Computed values

| compound | symmetry | functional | bulk modulus K [GPa] |
|---|---|---|---|
| Rb4SiCl3 | I-43m | r²SCAN | 14 |
| Li4Ca2MgSi2N6 | C2/m | r²SCAN | 109 |
| hexagonal rhodium monoboride | P6₃/mmc, #194 | PBEsol | 303 |
| cubic AgSn₄As₃ | P-43m, #215 | r²SCAN+rVV10 | 50 |
| tetragonal Cu₆Co₂Al₅Se₁₂ | P-4m2, #115 | PBEsol | 77 |
| tetragonal Ta₂₄Os₅Au₃ | P4/mmm, #123 | r²SCAN | 238 |
| tetragonal ordered In₀.₇₅Ga₀.₂₅Sb | I-42m, #121 | r²SCAN+rVV10 | 48 |
| cubic La₂MgAl | Fm-3m, #225 | r²SCAN | 42 |
| monoclinic magnesium scandium sulfide | C2/m, #12 | PBEsol | 84 |
| tetragonal MnZrO₄ | I4₁md, #109 | r²SCAN | 220 |
| cubic Cs₂SiH₆ | Fm-3m, #225 | r²SCAN | 18 |
| LiY2CoC2 | P42/mnm | r²SCAN | 100 |
| triclinic S₆O₁₈ | P-1, #2 | r²SCAN+D4 | 13 |
| Fe2MoO6 | P21/c | r²SCAN+U | 116 |
| trigonal NiNb₆S₈ | P-3, #147 | r²SCAN+rVV10 | 101 |
| ScPd4Ga3 | R3 | r²SCAN | 147 |
| hexagonal HfNbMn₃Ge | P6₃mc, #186 | r²SCAN | 113 |
| monoclinic Mn₂W₂O₉ | C2/c, #15 | r²SCAN | 88 |
| monoclinic Zr₂P₃NO₁₃ | Cc, #9 | r²SCAN | 110 |
| hexagonal ErMnRu₂B₄ | P-6m2, #187 | r²SCAN | 164 |
| triclinic Ba₃LaMo₃O₁₂ | P-1, #2 | r²SCAN+U | 115 |